Sr2YBiO2Te3 in Cm
functional: TASK
computed minimum direct energy gap: 2.896 eV

MnTaMoIr in P4₂/mmc
functional: r²SCAN
remark: doubtful
net magnetization: 0.80 Bohr magnetons per atom

MgNb3Ir2NiIn2 in Amm2
functional: HSE06
mean density of states in a window of roughly ±0.2 eV centred on E_F: 0.345 states/eV per atom

Sb₄SeTe₅ in Imm2
functional: r²SCAN
volume per atom: 31.0 A^3/atom

PtNi7 in P-6m2
functional: HSE06
remark: doubtful: it includes the strain energy of another functional's geometry
heat of formation: -0.10 eV/atom

Ta₃Pd₂PtIn₃ in P6̄2m
functional: r²SCAN
crystallographic density D_x: 13.52 g/cc
average distance from each atom to its closest neighbor: 2.781 angstrom
lattice parameter along the a axis: 7.742 angstrom
unit-cell edge length c: 3.065 angstrom
⟨d⟩ from the Ta site to its 13 NNs: 2.980 angstrom

K₂ZnCoH₆ in P3̄m1
functional: MACE-MPA-0 (machine-learned potential)
heat of formation: -0.24 eV/atom

Ti3MoAl2 in P4/mmm
functional: r²SCAN
lattice parameter along the a axis: 3.225 angstrom
unit-cell edge length c: 9.275 angstrom
crystallographic density D_x: 5.051 g/cc
average distance from each atom to its closest neighbor: 2.739 angstrom
shortest Mo nearest-neighbour distance: 2.697 angstrom
distance from molybdenum to the furthest atom in its first coordination sphere: 3.225 angstrom

CrAg5 in Cmmm
functional: PBEsol
computed band gap: 0.00 eV

TaAu₅ in P4/mmm, -1.5% [100] uniaxial strain
functional: LDA
volume per atom: 16.5 A^3/atom

Mo3RhPt2 in P3m1
functional: HSE06
volume per atom: 15.1 A^3/atom

Ca2MgCo2 in Immm
functional: PBEsol
computed band gap: 0.00 eV

Sr₃Al₃Ge₂TaO₁₄ in P321
functional: r2SCAN-L
computed minimum direct energy gap: 4.469 eV

W5Mo in P4/mmm
functional: rMS-RPBEl
mean density of states in a window of roughly ±0.2 eV centred on E_F: 0.477 states/eV per atom

In₃Al₂Sb₂As₃ in Imm2
functional: r²SCAN
volume per atom: 28.6 A^3/atom

L21 MnCo₂Si, biaxially strained by -1.2% in the (001) plane
functional: PBEsol+DMFT
largest local d moment surviving at long times in the paramagnet: 3.234 Bohr magnetons
max. instantaneous d moment: 3.446 Bohr magnetons